Calculated properties

CuAlSeTe (Cc)
functional: BLYP
hole mass (harmonic mean over directions): 0.302 m_e

RbBa2TaO5 (Immm)
functional: r2SCAN
remark: doubtful
hole mass (harmonic mean over directions): 3.633 m_e

BaFLaS₂ (P4/nmm, no. 129)
functional: r2SCAN
hole mass (harmonic mean over directions): 1.718 m_e

Ga₂Mg₂S₅ (P3̄m1, no. 164), atomically thin sheet, 1 layer
functional: TASK
hole mass (harmonic mean over directions): 0.654 m_e

AsCd₂Ge₂P₃ (C2, no. 5)
functional: r2SCAN
hole mass (harmonic mean over directions): 0.155 m_e
shear modulus (Hill average): 36.93 GPa
Young's modulus (Hill average): 94.42 GPa
Poisson's ratio (Hill average): 0.278
longitudinal speed of sound in a polycrystal: 4.991 km/s
transverse speed of sound in a polycrystal: 2.766 km/s

SnSi3O8 (P3m1)
functional: PBEsol
hole mass (harmonic mean over directions): 2.146 m_e

Sb₆SeTe₈ (C2/m, no. 12), atomically thin sheet, 2 layers
functional: rev-vdW-DF2
hole mass (harmonic mean over directions): 0.265 m_e

Al₂As₅GaIn₂ (C2, no. 5)
functional: LDA
hole mass (harmonic mean over directions): 0.097 m_e

Mg2Cd4S4TeSe (Cm)
functional: r2SCAN-L
hole mass (harmonic mean over directions): 0.458 m_e
energy of mixing from MgCd2S2Te and MgCd2S2Se in the Imm2 structure: 2.468 meV/atom

germanous oxide (Imm2, no. 44), atomically thin sheet, 4 layers
functional: r2SCAN+rVV10
hole mass (harmonic mean over directions): 2.931 m_e

As₆GeMg₄P₂Si₃ (P1, no. 1)
functional: r2SCAN
hole mass (harmonic mean over directions): 0.284 m_e
energy of mixing from Mg2Si2PAs3 and Mg2Ge2PAs3 in the C2 structure: 0.402 meV/atom

BaGaInO₄ (Imma, no. 74)
functional: PBEsol
remark: doubtful
hole mass (harmonic mean over directions): 2.726 m_e

Br₂INa (P6₃/mmc, no. 194)
functional: r2SCAN+D3(BJ)
hole mass (harmonic mean over directions): 1.317 m_e

Cu2SnBr6 (R-3)
functional: TM
remark: doubtful
hole mass (harmonic mean over directions): 2.836 m_e

AuBO2 (C2/c)
functional: N12
hole mass (harmonic mean over directions): 1.971 m_e

Ir₂SSb₂Te (P2₁, no. 4)
functional: HSE06
hole mass (harmonic mean over directions): 0.296 m_e
energy of mixing from IrSbTe and IrSbS in the P213 structure: 69.98 meV/atom

CrO₅P (P4/n, no. 85)
functional: rVV10
remark: doubtful
hole mass (harmonic mean over directions): 4.375 m_e

Ge₄N₄OS (Cm, no. 8)
functional: r2SCAN
hole mass (harmonic mean over directions): 2.084 m_e
energy of mixing from Ge2N2O and Ge2N2S in the Cmc21 structure: 3.078 meV/atom

Al2Ga4Te3S3 (Cm)
functional: PBEsol+D3
remark: doubtful
hole mass (harmonic mean over directions): 0.702 m_e

CaPb₂SSnTe₃ (Pm, no. 6)
functional: r2SCAN
hole mass (harmonic mean over directions): 0.157 m_e
energy of mixing from CaPb2SnTe4 and CaPb2SnS4 in the P2/m structure: 34.83 meV/atom

AlCu₃In₂Se₆ (C2, no. 5)
functional: TASK
hole mass (harmonic mean over directions): 0.588 m_e

AcAt₃ (P6₃/m, no. 176)
functional: r2SCAN+SOC
hole mass (harmonic mean over directions): 0.410 m_e

Al₂Ga₃P₄Sb (Imm2, no. 44)
functional: r2SCAN+rVV10
remark: doubtful
hole mass (harmonic mean over directions): 0.380 m_e

AsClSe (P6₃mc, no. 186)
functional: r2SCAN+D3(BJ)
hole mass (harmonic mean over directions): 0.838 m_e

K₅LiSb₂ (R3̄m, no. 166)
functional: HISS
remark: doubtful
hole mass (harmonic mean over directions): 1.117 m_e

Rb4SSe (R-3m)
functional: r2SCAN
remark: doubtful
hole mass (harmonic mean over directions): 2.957 m_e

LiNaO₂ (P6₃/mmc, no. 194)
functional: WC
hole mass (harmonic mean over directions): 1.406 m_e

Ga₈S₅Se₃ (Cm, no. 8)
functional: rev-vdW-DF2
hole mass (harmonic mean over directions): 0.322 m_e
energy of mixing from GaSe and GaS in the P63/mmc structure: 6.207 meV/atom

GaB2P2Sb (P3m1)
functional: PBEsol
remark: doubtful: the gap is so narrow that the bands may be inverted
hole mass (harmonic mean over directions): 0.234 m_e

aurous iodide (C2/m, no. 12), atomically thin sheet, 1 layer
functional: r2SCAN+D3(BJ)
hole mass (harmonic mean over directions): 0.391 m_e

ClSSc (Pmmn, no. 59), atomically thin sheet, 3 layers
functional: rev-vdW-DF2
hole mass (harmonic mean over directions): 0.447 m_e

MgTl2SiTe4 (I-42m)
functional: LDA
hole mass (harmonic mean over directions): 0.508 m_e